Calculated properties

Calculations on Li10Zn4O9 (space group P42/nmc) with r²SCAN+D3(BJ)-ATM yield an effective mass of electrons of 0.53 m_e.

With rVV10, we obtain for C14H24Si2 (space group C2/m) (at 0.5 GPa) (remark: doubtful) an effective mass of electrons of 2.25 m_e.

Calculations on Li2 Mg1 S2 Si1 Te2 (space group #5) with SG4 (remark: doubtful) yield an effective mass of electrons of 0.52 m_e.

Calculations on C<sub>4</sub>H<sub>8</sub>N<sub>10</sub>O<sub>8</sub> (space group #2) (at 3 GPa) with r²SCAN+D3(BJ) (remark: doubtful) yield an effective mass of electrons of 4.10 m_e.

With r²SCAN+rVV10, we obtain for C28H22O2S4 (space group P21/c) (at 0.5 GPa) an effective mass of electrons of 2.48 m_e.

Calculations on LaAlF6 (space group Fm-3m) (+2% uniaxial strain along [110]) with hybrid DFT (HSE06) yield an effective mass of electrons of 0.64 m_e.

With DFT-LDA, we obtain for tetragonal LiAlSe2 (space group I-42d) (under uniaxial strain of -0.8% in the [100] direction) an effective mass of electrons of 0.39 m_e.

With DFT-LDA, we obtain for Ba2 O9 Pb1 Zr3 (space group #5) (+3.6% biaxial strain in the (100) plane) an effective mass of electrons of 0.69 m_e.